harmonic transition-state theory on optB88-vdW//rev-vdW-DF2 run on TaBr₄(ads) → TaBr₃(ads) + Br(ads) on Si-terminated TaSi₂(101̄2) (remark: the same calculation in rev-vdW-DF2 missed its lab check on barriers; the surface itself rearranges) finished: lg(k_rev/s⁻¹) at 300 °C, site-normalised, unit coverages = 7.1